Computed values

- Ir(111), with a quarter layer of O in fcc hollows (2×2), Cl atom (bonded to Nb; Cl-Nb 2.28 Å; one of 2 alike) of intact adsorbed NbCl5, coverage 0.98 per nm²: RPBE ΔSCF on r2SCAN+rVV10 geometries (remark: its lab check passed, but had no case like this; partly dissociated, with a bond stretched by over 18%; at best metastable, as a reacted form is lower; a bond of the surface opens) Cl 2p3/2 core-level binding energy (CLBE, Fermi-level reference, aligned to one measured peak) 198.00 eV
- unpassivated (010) face of β-Ga2O3, ordered monolayer of the thiol C18H38S (R-SH → RS* + H*, R = octadecyl, H* on a surface anion), molecular coverage 2.91 nm⁻², 2 per periodic cell: rev-vdW-DF2 N_gauche in the tails 0 per cell, avg. no. of bonds to substrate 1.5 per molecule, average S–Ga bond length (molecule–surface) 2.33 angstrom
- In-Zn-O in the amorphous phase (In:Zn at. ratio 2:1), O atom (bonded to 3 In; 3.09 Å from the defect) at an O vacancy holding one H (charge +1; as H on metal; the missing O was bonded to 4 In; nearest metals In at 2.1 Å, In at 2.2 Å, In at 2.4 Å, In at 2.8 Å and Zn at 3.7 Å): LAK on r2SCAN geometries (remark: such values missed their lab check; a learned potential made the glass; the structure isn't a minimum in HSE06) C_Q (e²qQ/h) of ¹⁷O 4.14 MHz
- fluorinated w-ZnO(10-10) (11.9 F/nm²), ligand transfer F* + SiI4 → I* + SiFI3, which hands I to a top Zn atom (originally bonded to 4 F and 1 O), 1.34 nm² slab cell: transition-state theory on HSE06-D3(BJ)//r2SCAN+rVV10 (remark: r2SCAN+rVV10 missed its lab check on barriers; the surface is metastable, as it has a lower form) log10 of the rate per vacant site in s⁻¹ for barrier crossing from the gas phase, 1 Torr and 250 °C 4.3, log10 of the rate per vacant site in s⁻¹ for barrier crossing from the gas phase, 1 Torr and 350 °C 3.6, log10 k_ads→TS (s⁻¹) at 150 °C, adsorbed state as reactant 8.7, log10 k_ads→TS (s⁻¹) at 250 °C, adsorbed state as reactant 9.4, log10 k_ads→TS (s⁻¹) at 350 °C, adsorbed state as reactant 9.8